First-principles data

Q: What does r²SCAN give for Rb3CaF6 (P-1, triclinic)?
A: The Vzz at the Ca nucleus is 4.77 ×10²¹ V/m², the ηQ(Ca) is 0.59, the Ca NQCC (absolute value) is 4.71 MHz and the highest nuclear quadrupole resonance frequency of calcium is 0.972 MHz.

Q: What does r²SCAN give for Ca3Rh2Ge2 (Pbcm, orthorhombic)?
A: The Vzz at the Rh nucleus is -11.0 ×10²¹ V/m² and the ηQ(Rh) is 0.63.

Q: What does r²SCAN+rVV10 give for C21H15FO2 (P21, monoclinic)?
A: The Vzz at the F nucleus is 27.2 ×10²¹ V/m² and the ηQ(F) is 0.18.

Task: estimate the r²SCAN result for Ba2RhPd3As4 (P-4m2).
Answer: Vzz at the Ba nucleus -1.72 ×10²¹ V/m², ηQ(Ba) 0.32, Ba NQCC (absolute value) 9.81 MHz, highest nuclear quadrupole resonance frequency of barium 4.99 MHz, Vzz at the Rh nucleus 2.10 ×10²¹ V/m² and ηQ(Rh) 0.00